First-principles data

Pr3NS3 (Pnma)
functional: r2SCAN
density-of-states mass of conduction electrons: 0.60 m_e
effective density of states at the conduction band edge at 300 K: 1.2e+19 per cm³
energy of the next conduction band above the lowest one: 0.32 eV
effective mass of holes: 1.7 m_e
effective hole mass for density of states calculations: 1.6 m_e
effective DOS Nv (T = 300 K): 4.9e+19 per cm³

cobaltomenite (CoSeO3·2H2O)
functional: r2SCAN+U
density-of-states mass of conduction electrons: 31 m_e
effective density of states at the conduction band edge at 300 K: 4.2e+21 per cm³
ΔE to next CB (same spin): 0.00 eV
effective mass of holes: 18 m_e
effective hole mass for density of states calculations: 9.2 m_e
effective DOS Nv (T = 300 K): 7e+20 per cm³

Ca7H12Cl2 (P-6)
functional: r2SCAN
density-of-states mass of conduction electrons: 5.5 m_e
effective density of states at the conduction band edge at 300 K: 3.3e+20 per cm³
energy of the next conduction band above the lowest one: 0.08 eV
effective mass of holes: 5.2 m_e
effective hole mass for density of states calculations: 11 m_e
effective DOS Nv (T = 300 K): 8.8e+20 per cm³

Sr2Ca2As2O (I4/mmm)
functional: r2SCAN+rVV10
density-of-states mass of conduction electrons: 0.34 m_e
effective density of states at the conduction band edge at 300 K: 5e+18 per cm³
energy of the next conduction band above the lowest one: 1.02 eV
effective mass of holes: 0.53 m_e
effective hole mass for density of states calculations: 2.3 m_e
effective DOS Nv (T = 300 K): 8.6e+19 per cm³